Computed values

formula; space group; system; theory; calculated band gap E_g [eV]
tetragonal Ni4BC; P4/mmm; -; PBEsol+DMFT; 0.00
trigonal TaZrC; P31m; -; hybrid DFT (HSE06); 0.00
tetragonal Ni2CuAl4; I4/mmm; on the lattice of Ni2CuZn4; DFT (PBEsol); 0.00
Mg4Cu2In; R-3m; -; hybrid DFT (HSE06); 0.00
PdGa; Pm-3m; -; DFT (LDA); 0.00
monoclinic Cu3TaSe2STe; Cm; -; DFT (PBEsol); 1.35
ScAuZnIn; F-43m; -; r²SCAN+rVV10; 0.00
monoclinic In3Ga3P5Bi; Cm; -; MS-PBEl; 0.00
La2Ag2O5; C2/m; -3% biaxial strain in the (100) plane; MS0; 0.00
Sr2ZnCd3Ga2Si2; C2; -; hybrid DFT (HSE06); 0.00
monoclinic Cs2BaCa2Se4; C2/m; -; AM05; 2.10
hexagonal Zr6Si2P; P-62m; on the lattice of Zr6Al2P; hybrid DFT (HSE06); 0.00
ScZn3InO6; R3m; -; r²SCAN-L; 1.54
hexagonal Ru2Pt; P63/mmc; -; r²SCAN+SOC; 0.00
trigonal Li3O; P-31m; on the lattice of Ag3O; r²SCAN+SOC; 0.00
V3Ag2; I4/mmm; -; DFT (LDA); 0.00